Computed values

r2SCAN predicts that the (100) face of Cr3Si-type Ti3Pt (outermost layer Ti2Pt, subsurface Ti) has a work function of 4.27 eV.
r2SCAN gives the (201) face of Sc3Se2S2 [#12] (outermost layer Se, subsurface Sc) a work function of 4.06 eV.
r2SCAN+rVV10 predicts that the (001) face of Ba14Cu2In4N7 [#10] (outermost layer 2 Ba, subsurface N) has a work function of 2.62 eV.
r2SCAN predicts that the (100) surface of Y2AuIn [P4/mmm] (ending in half a plane of Y over AuIn) has a work function of 3.19 eV.
r2SCAN gives the (100) face of La5NiGa2 [#55] (outermost layer La, subsurface La and Ga) a work function of 2.51 eV.
r2SCAN predicts that the (101) surface of MnNi4 [I4/m] (ending in Mn over Ni) has a work function of 3.77 eV.
r2SCAN gives the (100) surface of Ba2NiIrIn4 [Amm2] (ending in In over BaIr) a work function of 3.56 eV.
r2SCAN predicts that the (10-11) surface of La3Pd4 [R-3] (ending in half a plane of Pd over Pd and La) has a work function of 2.77 eV.
r2SCAN predicts that the (100) face of Sr11In7 [#225] (outermost layer a half layer of Sr, subsurface 4 Sr and 4 In) has a work function of 2.72 eV.
r2SCAN gives the (001) face of VNi4P16 [#15] (outermost layer a half layer of V, subsurface P) a work function of 4.45 eV.
r2SCAN gives the (111) face of LaIr2B2 [#70] (outermost layer La, subsurface B) a work function of 2.59 eV.
r2SCAN gives the (100) face of Mg(NO3)3 [#9] (outermost layer O, subsurface N) a work function of 8.02 eV.
r2SCAN predicts that the (001) face of V2W2Mo3 [#12] (outermost layer V, subsurface W) has a work function of 3.69 eV.
r2SCAN gives the (010) face of C49-titanium disilicide (outermost layer Si, subsurface Ti) a work function of 4.18 eV. In experiments on TiSi2 (Fddd), the work function is 3.95 eV.
r2SCAN gives the (011) face of Zr3PdPt2In2Ga [#38] (outermost layer a half layer of In, subsurface ZrIn) a work function of 4.17 eV.
r2SCAN predicts that the (20-1) face of Y2Mn2B2C [#12] (outermost layer B, subsurface Mn) has a work function of 4.35 eV.